formula & space group & system & method & remark & result \\
\hline
ordered Hf0.5Zr0.5O2 & Pc, No. 7 & sulfur atom occupying an oxygen lattice site, O position, neighbour shell 2 Hf + 2 Zr averaging 2.19 Å, spin moment 1 μB at q = +5, 0 μB at q = +4, metastable at q = +5 & HSE06 & it has rearranged away from the named sites; one charge is never the lowest (negative U); an unsure charge correction; a lower structure may be missing; such values missed their lab check & emission FWHM at 0 K for electron capture in charge state +5 0.54 eV \\
diamond cubic Si & Fd-3m, No. 227 & substitutional gold impurity complexed with a substitutional nitrogen impurity, overall spin moment 1 μB when the defect charge is +1, 2 μB when it is 0 & r2SCAN & the spin is unsure; such values missed their lab check & emission FWHM at 0 K for electron capture in charge state +1 0.10 eV \\
Si2N2O & Cmc2_1, No. 36 & copper atom occupying a silicon lattice site, overall spin moment 3 μB when the defect charge is 0, 2 μB when it is -1 & HISS & such values missed their lab check & emission FWHM at 0 K for electron capture in charge state 0 0.62 eV; emission FWHM at 0 K for hole capture in charge state -1 0.56 eV \\
monoclinic ZrO2 & - & arsenic atom occupying a zirconium lattice site, overall spin moment 0 μB when the defect charge is +1, 1 μB when it is 0 & HISS & one charge is never the lowest (negative U); one vibration describes it poorly; the host also self-traps holes; such values missed their lab check & emission FWHM at 0 K for hole capture in charge state 0 0.47 eV \\
rutile (TiO2) & - & chromium atom occupying a titanium lattice site, overall spin moment 2 μB when the defect charge is 0, 3 μB when it is -1 & r2SCAN & depends on the cell's size; such values missed their lab check & emission FWHM at 0 K for electron capture in charge state 0 0.49 eV \\
wurtzite GaN & - & beryllium atom occupying a gallium lattice site complexed with a fluorine atom occupying a nitrogen lattice site, overall spin moment 1 μB when the defect charge is 0, 0 μB when it is -1 & HISS & one charge is never the lowest (negative U); such values missed their lab check & emission FWHM at 0 K for hole capture in charge state -1 0.48 eV \\
4H-SiC & - & interstitial carbon complexed with interstitial carbon, overall spin moment 1 μB when the defect charge is +1, 0 μB when it is 0 & DD-r2SCAN & such values missed their lab check & emission FWHM at 0 K for electron capture in charge state +1 0.50 eV \\
zinc blende AlAs & F-43m, No. 216 & aluminum antisite on the arsenic site, overall spin moment 2 μB when the defect charge is 0, 1 μB when it is -1 & HSE06 & such values missed their lab check & emission FWHM at 0 K for electron capture in charge state 0 0.17 eV; emission FWHM at 0 K for hole capture in charge state -1 0.18 eV \\